Computed values

At the DFT-r2SCAN level, the (11-20) face of trigonal intermetallic Co2AuCu3Sn6 (space group P312) (3.5 Å thin film) shows a work function φ of 4.63 eV. At the DFT (LDA) level, Pb5SSe4 (space group I4/m) shows a computed energy of the lowest unoccupied state relative to the highest occupied state of 0.114 eV. According to RS-DDH, Pb6S2SeTe3 (space group C2) has a computed max. energy gap near E_F of 0.777 eV and a computed energy of the lowest unoccupied state relative to the highest occupied state of 0.777 eV. According to DFT (LDA), monoclinic Fe2Zr2Sc2SiGe3 (space group Cm) (remark: doubtful: it includes the strain energy of another functional's geometry) has an energy of mixing ΔE_mix (reference states: ScZrFeGe2 and ScZrFeSi2, both in space group C2/m) of -18.59 meV/atom. According to DFT-r2SCAN, a neutral Zr vacancy (next to 8 Au and 4 Zr) in Zr3Au2In (space group P4/mmm) (24-atom cell) has a D(E) averaged from about 0.4 eV below to about 0.4 eV above E_F of 0.844 states/eV per atom. At the revTPSS level, beryllium on a lattice site (site 2 of 3) in open-framework silicon (Si24) (space group Cmcm) (dopant: Be, 1.67%) shows a total spin magnetic moment of the cell of 0.000 Bohr magnetons and a maximum local spin moment of 0.000 Bohr magnetons. According to DFT-r2SCAN, ZnPbF6 (space group R-3) has a computed minimum direct band gap of 2.390 eV. At the DFT-HSE06 level, Ta5CN4 (space group P-6m2) shows a D(E) averaged from about 0.4 eV below to about 0.4 eV above E_F of 0.214 states/eV per atom, a shear modulus (VRH average) of 260.4 GPa, a Hill Young's modulus E_H of 628.5 GPa, a second-order elastic constant C11 of 696.3 GPa, a second-order elastic constant C12 of 197.3 GPa and a second-order elastic constant C13 of 133.3 GPa. At the DFT-r2SCAN level, TaNb3W5 (space group Imm2) shows an average distance d_avg from Ta to the 14 nearest atoms of 2.988 Å. According to HSE12+SOC, a thin film exposing the (101) face of intermetallic Mg2HfZn3 (around 12 Å thick, {310} surface in the parent cubic setting, substitutional In on the outermost Mg sites) has a computed E_gap of 0.00 eV. At the vdW-DF level, orthorhombic calcium magnesium carbide (Ca5Mg3C16) (space group Fmmm) shows a conduction-band effective mass of 0.50 m₀. According to DFT-PBEsol, aluminum on the niobium site in B-niobium pentoxide (space group C2/c) (1 out of 8) has a substitution energy of 4.62 eV.